Relaxed structures from a DFT study of CH2 adsorbed on Mo(110) precovered with 1.8 CH2CHCHCH2 per nm²

They can include metastable forms and reference structures, such as a clean host or a free molecule. Learned potentials proposed many of the starting structures, and made any amorphous part.

A slab (C9H14Mo64), relaxed in rev-vdW-DF2 with the first 32 atoms held:
87
Lattice="10.9074 0 0 -3.6358 10.2836 0 0 0 22.5" pbc="T T F"
Mo 0 0 6
Mo 2.727 0 6
Mo 5.454 0 6
Mo 8.181 0 6
Mo -0.909 2.571 6
Mo 1.818 2.571 6
Mo 4.545 2.571 6
Mo 7.272 2.571 6
Mo -1.818 5.142 6
Mo 0.909 5.142 6
Mo 3.636 5.142 6
Mo 6.363 5.142 6
Mo -2.727 7.713 6
Mo 0 7.713 6
Mo 2.727 7.713 6
Mo 5.454 7.713 6
Mo 0.909 1.285 8.226
Mo 3.636 1.285 8.226
Mo 6.363 1.285 8.226
Mo 9.089 1.285 8.226
Mo 0 3.856 8.226
Mo 2.727 3.856 8.226
Mo 5.454 3.856 8.226
Mo 8.181 3.856 8.226
Mo -0.909 6.427 8.226
Mo 1.818 6.427 8.226
Mo 4.545 6.427 8.226
Mo 7.272 6.427 8.226
Mo -1.818 8.998 8.226
Mo 0.909 8.998 8.226
Mo 3.636 8.998 8.226
Mo 6.363 8.998 8.226
Mo 0.011 0.025 10.435
Mo 6.383 5.157 10.432
Mo 2.747 7.729 10.437
Mo -0.897 10.257 10.422
Mo 5.451 0.005 10.474
Mo 8.188 0.002 10.485
Mo 1.824 2.558 10.488
Mo 4.528 2.587 10.48
Mo 7.262 2.58 10.467
Mo 9.978 2.572 10.454
Mo 0.92 5.123 10.475
Mo 3.623 5.142 10.47
Mo 9.07 5.156 10.483
Mo -2.712 7.718 10.469
Mo 0.028 7.697 10.471
Mo 5.479 7.693 10.459
Mo 0.957 1.218 12.543
Mo 6.405 1.25 12.648
Mo 3.629 1.264 12.648
Mo 9.015 1.306 12.632
Mo -0.041 3.816 12.585
Mo 5.48 3.813 12.621
Mo 8.151 3.835 12.617
Mo 4.58 6.391 12.562
Mo -1.752 8.959 12.58
Mo 0.874 8.99 12.648
Mo 3.654 9.008 12.607
Mo -0.908 6.429 12.653
Mo 1.825 6.433 12.694
Mo 6.384 9.015 12.661
Mo 2.659 3.855 12.81
Mo 7.218 6.42 12.759
C 4.27 2.767 14.114
C 9.729 0.025 14.546
H 4.082 1.713 14.555
C 1.229 3.806 14.602
C 0.833 6.306 14.598
C 5.896 6.455 14.617
C 1.422 7.655 14.602
C 5.514 8.957 14.633
H 0.092 3.76 14.663
H 4.768 6.41 14.702
H 8.969 0.824 14.773
C 1.741 5.163 14.779
C 6.418 7.813 14.766
H 0.665 8.456 14.806
H -0.253 6.176 14.855
H 4.447 8.848 14.929
H 4.551 3.298 15.043
H 10.659 0.209 15.103
H 2.317 7.807 15.22
H 1.612 3.028 15.271
H 6.311 5.675 15.267
H 2.598 5.311 15.448
H 7.326 7.957 15.362

A slab (C9H14Mo64), relaxed in rev-vdW-DF2 with the first 32 atoms held:
87
Lattice="10.9074 0 0 -3.6358 10.2836 0 0 0 22.5" pbc="T T F"
Mo 0 0 6
Mo 2.727 0 6
Mo 5.454 0 6
Mo 8.181 0 6
Mo -0.909 2.571 6
Mo 1.818 2.571 6
Mo 4.545 2.571 6
Mo 7.272 2.571 6
Mo -1.818 5.142 6
Mo 0.909 5.142 6
Mo 3.636 5.142 6
Mo 6.363 5.142 6
Mo -2.727 7.713 6
Mo 0 7.713 6
Mo 2.727 7.713 6
Mo 5.454 7.713 6
Mo 0.909 1.285 8.226
Mo 3.636 1.285 8.226
Mo 6.363 1.285 8.226
Mo 9.089 1.285 8.226
Mo 0 3.856 8.226
Mo 2.727 3.856 8.226
Mo 5.454 3.856 8.226
Mo 8.181 3.856 8.226
Mo -0.909 6.427 8.226
Mo 1.818 6.427 8.226
Mo 4.545 6.427 8.226
Mo 7.272 6.427 8.226
Mo -1.818 8.998 8.226
Mo 0.909 8.998 8.226
Mo 3.636 8.998 8.226
Mo 6.363 8.998 8.226
Mo 2.736 0.013 10.436
Mo -1.798 5.157 10.432
Mo 5.465 7.731 10.437
Mo 8.178 7.696 10.432
Mo 1.81 10.258 10.424
Mo 8.161 0.012 10.466
Mo 1.801 2.559 10.472
Mo 4.552 2.574 10.469
Mo 7.245 2.585 10.475
Mo 9.993 2.581 10.476
Mo 0.91 5.136 10.468
Mo 3.65 5.114 10.477
Mo 6.356 5.144 10.471
Mo 0.002 7.701 10.48
Mo 2.742 7.7 10.476
Mo -3.632 10.282 10.5
Mo 3.645 1.215 12.565
Mo 0.806 1.313 12.642
Mo 6.367 1.251 12.636
Mo 2.695 3.814 12.6
Mo -0.039 3.858 12.631
Mo 8.178 3.856 12.628
Mo -0.86 6.418 12.631
Mo 7.346 6.429 12.565
Mo 0.93 8.963 12.625
Mo 3.57 9.001 12.65
Mo 6.32 9.053 12.586
Mo 9.096 1.257 12.66
Mo 1.824 6.423 12.661
Mo 4.567 6.439 12.683
Mo -1.843 9.003 12.693
Mo 5.411 3.863 12.807
C 7.024 2.713 14.115
C -0.441 9.94 14.444
H 8.024 3.18 14.493
C -2.219 7.414 14.46
C 3.998 3.837 14.611
C 3.597 6.334 14.597
C 4.182 7.684 14.586
H 3.61 0.679 14.679
H 2.862 3.788 14.683
H 7.865 6.677 14.688
C -2.73 8.784 14.697
C -1.904 9.962 14.676
C 4.508 5.195 14.776
H 3.422 8.485 14.792
H 2.514 6.204 14.866
H 1.267 0.632 14.999
H -1.327 7.089 15.038
H 7.133 8.91 15.03
H 0.156 9.213 15.036
H 6.635 2.352 15.085
H 5.077 7.845 15.204
H 4.387 3.068 15.287
H 5.376 5.348 15.428

A slab (C9H14Mo64), relaxed in rev-vdW-DF2 with the first 32 atoms held:
87
Lattice="10.9074 0 0 -3.6358 10.2836 0 0 0 22.5" pbc="T T F"
Mo 0 0 6
Mo 2.727 0 6
Mo 5.454 0 6
Mo 8.181 0 6
Mo -0.909 2.571 6
Mo 1.818 2.571 6
Mo 4.545 2.571 6
Mo 7.272 2.571 6
Mo -1.818 5.142 6
Mo 0.909 5.142 6
Mo 3.636 5.142 6
Mo 6.363 5.142 6
Mo -2.727 7.713 6
Mo 0 7.713 6
Mo 2.727 7.713 6
Mo 5.454 7.713 6
Mo 0.909 1.285 8.226
Mo 3.636 1.285 8.226
Mo 6.363 1.285 8.226
Mo 9.089 1.285 8.226
Mo 0 3.856 8.226
Mo 2.727 3.856 8.226
Mo 5.454 3.856 8.226
Mo 8.181 3.856 8.226
Mo -0.909 6.427 8.226
Mo 1.818 6.427 8.226
Mo 4.545 6.427 8.226
Mo 7.272 6.427 8.226
Mo -1.818 8.998 8.226
Mo 0.909 8.998 8.226
Mo 3.636 8.998 8.226
Mo 6.363 8.998 8.226
Mo 8.203 0.025 10.444
Mo 6.334 5.147 10.437
Mo -0.882 10.272 10.415
Mo -0.911 2.577 10.477
Mo 1.818 2.554 10.471
Mo 4.547 2.571 10.456
Mo 7.253 2.581 10.453
Mo 0.877 5.141 10.475
Mo 3.637 5.132 10.469
Mo 9.07 5.138 10.457
Mo -2.707 7.712 10.464
Mo 0.003 7.728 10.456
Mo 2.737 7.694 10.466
Mo 5.452 7.732 10.469
Mo -3.613 10.273 10.482
Mo 1.836 10.281 10.496
Mo 3.639 1.22 12.635
Mo 0.904 1.315 12.603
Mo 6.371 1.255 12.641
Mo 9.135 1.287 12.579
Mo 0.026 3.838 12.634
Mo 2.718 3.828 12.628
Mo 5.45 3.832 12.62
Mo 8.181 3.853 12.633
Mo 1.802 6.39 12.59
Mo 7.167 6.424 12.556
Mo -0.946 6.378 12.715
Mo 4.476 6.469 12.736
Mo -1.82 8.99 12.662
Mo 0.892 8.995 12.651
Mo 3.645 9.025 12.698
Mo 6.435 9.055 12.673
C 4.12 2.836 14.078
C -1.295 4.82 14.438
C 8.402 6.985 14.433
H 5.12 3.25 14.502
H 7.447 6.327 14.525
H 8.62 4.279 14.648
C 3.128 6.367 14.585
C -2.81 8.434 14.605
C 2.663 8.863 14.607
C 3.233 10.221 14.632
H 2.005 6.255 14.703
C 3.598 7.74 14.759
H 6.111 0.714 14.876
C -1.344 6.239 14.859
H 7.027 8.597 14.894
H 1.582 8.716 14.873
H 3.616 2.556 15.021
H -0.495 4.241 14.951
H 7.787 0.083 15.215
H 3.592 5.589 15.203
H -2.193 9 15.324
H 4.466 7.911 15.407
H -0.629 6.639 15.583

A slab (C9H14Mo64), relaxed in rev-vdW-DF2 with the first 32 atoms held:
87
Lattice="10.9074 0 0 -3.6358 10.2836 0 0 0 22.5" pbc="T T F"
Mo 0 0 6
Mo 2.727 0 6
Mo 5.454 0 6
Mo 8.181 0 6
Mo -0.909 2.571 6
Mo 1.818 2.571 6
Mo 4.545 2.571 6
Mo 7.272 2.571 6
Mo -1.818 5.142 6
Mo 0.909 5.142 6
Mo 3.636 5.142 6
Mo 6.363 5.142 6
Mo -2.727 7.713 6
Mo 0 7.713 6
Mo 2.727 7.713 6
Mo 5.454 7.713 6
Mo 0.909 1.285 8.226
Mo 3.636 1.285 8.226
Mo 6.363 1.285 8.226
Mo 9.089 1.285 8.226
Mo 0 3.856 8.226
Mo 2.727 3.856 8.226
Mo 5.454 3.856 8.226
Mo 8.181 3.856 8.226
Mo -0.909 6.427 8.226
Mo 1.818 6.427 8.226
Mo 4.545 6.427 8.226
Mo 7.272 6.427 8.226
Mo -1.818 8.998 8.226
Mo 0.909 8.998 8.226
Mo 3.636 8.998 8.226
Mo 6.363 8.998 8.226
Mo 8.207 0.006 10.436
Mo 4.536 2.603 10.432
Mo 7.257 2.552 10.43
Mo 3.614 5.143 10.444
Mo 8.16 7.695 10.431
Mo 5.46 0.002 10.508
Mo 1.804 2.566 10.47
Mo 9.995 2.577 10.487
Mo 0.888 5.132 10.452
Mo 6.345 5.136 10.482
Mo 9.075 5.159 10.465
Mo 0.005 7.731 10.465
Mo 2.742 7.718 10.475
Mo 5.469 7.718 10.474
Mo -3.629 10.277 10.468
Mo -0.901 10.277 10.478
Mo 9.149 1.247 12.627
Mo 3.676 1.31 12.64
Mo 6.331 1.337 12.565
Mo 0.005 3.831 12.648
Mo 2.74 3.871 12.646
Mo 5.424 3.866 12.594
Mo -0.916 6.469 12.598
Mo 1.725 6.46 12.568
Mo -1.844 9.039 12.612
Mo 6.352 9.007 12.605
Mo 0.871 1.322 12.666
Mo 8.164 3.845 12.661
Mo 4.516 6.401 12.707
Mo 7.343 6.454 12.737
Mo 3.593 8.99 12.668
Mo 0.926 9.07 12.766
C -0.717 10.143 14.102
C 4.163 4.849 14.443
C 2.99 7.03 14.441
H 2.969 0.96 14.479
C 8.472 2.545 14.543
H 2.036 6.367 14.529
C 9.06 3.896 14.617
C -2.247 6.399 14.607
C 2.673 8.468 14.646
H 3.156 4.337 14.659
H -1.119 6.46 14.718
H 9.23 1.744 14.764
C 8.151 5.037 14.761
H -0.774 4.009 14.911
C 4.149 6.272 14.858
H 1.601 8.603 14.943
H 4.94 4.249 14.961
H 7.548 2.368 15.113
H -0.875 9.63 15.068
H 8.232 7.177 15.252
H 7.258 4.885 15.38
H 3.286 9.035 15.366
H 4.865 6.658 15.589

A slab (C9H14Mo64), relaxed in rev-vdW-DF2 with the first 32 atoms held:
87
Lattice="10.9074 0 0 -3.6358 10.2836 0 0 0 22.5" pbc="T T F"
Mo 0 0 6
Mo 2.727 0 6
Mo 5.454 0 6
Mo 8.181 0 6
Mo -0.909 2.571 6
Mo 1.818 2.571 6
Mo 4.545 2.571 6
Mo 7.272 2.571 6
Mo -1.818 5.142 6
Mo 0.909 5.142 6
Mo 3.636 5.142 6
Mo 6.363 5.142 6
Mo -2.727 7.713 6
Mo 0 7.713 6
Mo 2.727 7.713 6
Mo 5.454 7.713 6
Mo 0.909 1.285 8.226
Mo 3.636 1.285 8.226
Mo 6.363 1.285 8.226
Mo 9.089 1.285 8.226
Mo 0 3.856 8.226
Mo 2.727 3.856 8.226
Mo 5.454 3.856 8.226
Mo 8.181 3.856 8.226
Mo -0.909 6.427 8.226
Mo 1.818 6.427 8.226
Mo 4.545 6.427 8.226
Mo 7.272 6.427 8.226
Mo -1.818 8.998 8.226
Mo 0.909 8.998 8.226
Mo 3.636 8.998 8.226
Mo 6.363 8.998 8.226
Mo 0.022 0.013 10.423
Mo 9.978 2.558 10.426
Mo 6.369 5.165 10.429
Mo -0.907 10.266 10.413
Mo 8.19 0.021 10.491
Mo 1.811 2.579 10.487
Mo 4.538 2.582 10.462
Mo 7.249 2.587 10.473
Mo 3.64 5.125 10.471
Mo 9.077 5.135 10.467
Mo 0.904 5.165 10.468
Mo -2.716 7.718 10.493
Mo -0.005 7.717 10.456
Mo 2.741 7.73 10.459
Mo 5.43 7.723 10.473
Mo 1.835 10.27 10.503
Mo 0.941 1.29 12.565
Mo 3.62 1.278 12.617
Mo 9.02 1.359 12.573
Mo 8.123 3.892 12.605
Mo 1.803 6.435 12.56
Mo 4.53 6.406 12.595
Mo 7.265 6.406 12.641
Mo -1.796 8.972 12.617
Mo 0.887 9.037 12.584
Mo 6.403 1.284 12.666
Mo 0.008 3.831 12.665
Mo 2.734 3.838 12.703
Mo 5.477 3.863 12.652
Mo 6.383 9.016 12.674
Mo -0.866 6.407 12.764
Mo 3.681 8.969 12.778
C 4.308 2.749 14.101
H 4.24 1.647 14.473
C 0.284 2.543 14.559
C 0.846 3.903 14.636
C 0.466 6.397 14.601
C 4.111 7.68 14.6
C 6.613 8.078 14.597
C 7.694 9.072 14.576
H 1.592 6.412 14.691
H 4.395 6.585 14.703
H 1.065 1.772 14.768
C -0.072 5.044 14.75
H -2.205 8.62 14.772
C 5.247 8.583 14.766
H 6.838 7.011 14.859
H 1.905 4.04 14.957
H -0.638 2.341 15.125
H 4.455 3.25 15.075
H -3.359 9.972 15.187
H 0.071 7.185 15.254
H 3.243 7.848 15.252
H -0.974 4.904 15.357
H 5.121 9.466 15.403
